1. Co$_2$GeNiSi [No. 187]: r2SCAN product of resistivity and electron mean free path along the c direction 15.32 10⁻¹⁶ Ω m²
2. Ca$_2$CuIn [No. 123]: r2SCAN product of resistivity and electron mean free path along the c direction 13.56 10⁻¹⁶ Ω m²
3. AlTi$_3$W$_2$ [No. 123]: r2SCAN product of resistivity and electron mean free path along the c direction 41.93 10⁻¹⁶ Ω m²
4. ordered TiMoGe$_{0.5}$Si$_{0.5}$ [No. 99]: r2SCAN product of resistivity and electron mean free path along the c direction 20.03 10⁻¹⁶ Ω m²
5. AlTiY [No. 129]: r2SCAN product of resistivity and electron mean free path along the c direction 20.36 10⁻¹⁶ Ω m²
6. Ge$_2$LaRh$_2$ [No. 139]: r2SCAN product of resistivity and electron mean free path along the c direction 10.62 10⁻¹⁶ Ω m²
7. AsB$_3$N$_2$ [No. 156], at 4 GPa: r2SCAN product of resistivity and electron mean free path along the c direction 48.25 10⁻¹⁶ Ω m²
8. W2Mo [P4/mmm]: r2SCAN product of resistivity and electron mean free path along the c direction 7.829 10⁻¹⁶ Ω m²